Within r²SCAN with HSE06 band edges, Al on Zn's site in BaLa2ZnO5 (space group I4/mcm) (in the growth that favours it most) (remark: further charges may be stable) is found to have a defect formation energy at mid-gap of -0.23 eV.
Within HSE06 hybrid DFT, a Ni atom occupying an Al lattice site in wurtzite AlN is found to have a trap level Et − Ev (1+/0) of 0.23 eV, a trap depth Ec − Et (1+/0) of 5.37 eV, a trap level Et − Ev (0/1−) of 2.18 eV, a trap depth Ec − Et (0/1−) of 3.42 eV, a trap level Et − Ev (1−/2−) of 4.74 eV and a trap depth Ec − Et (1−/2−) of 0.86 eV.
a (111)-oriented Cu3Au-type MnPt3 surface (outermost layer MnPt3, subsurface MnPt3) was studied in r2SCAN meta-GGA, where its sphere-integrated magnetisation of the outermost manganese atoms equals 4.25 Bohr magnetons.
Hole self-trapping in Sr-Mg-Bi compound SrMg2Bi2 (space group P-3m1) was studied in r²SCAN+rVV10 (remark: no self-trapped carrier was found), where its self-trapping energy equals 0.00 eV.
a (01-12)-oriented CuSbS3 surface (space group R-3) (outermost layer S, subsurface Sb, from the bulk band edges) was studied in r²SCAN+rVV10, where its E_vac − E_VBM equals 5.38 eV.
A Ni atom occupying a Sc lattice site in yttrium scandium oxide (Y3ScO6) (space group Cmc2_1) was studied in r²SCAN with HSE06 band edges, where its photoluminescence linewidth at 300 K for recombination of a valence-band hole with the defect in charge state -2 equals 0.68 eV.
Y vacancy in Y4Al2O9 (space group P21/c) (site 4e at 0.41 0.63 0.06) was studied in r²SCAN with HSE06 band edges, where its emission linewidth at 300 K for electron capture by the -2 charge state equals 0.67 eV.
Within r²SCAN with HSE06 band edges, an Y-on-Cu antisite defect in yttrium copper selenide (YCuSe2) (space group P2/m) (in the growth environment that most promotes this defect) (remark: further charges may be stable) is found to have a defect formation energy at mid-gap of 2.93 eV.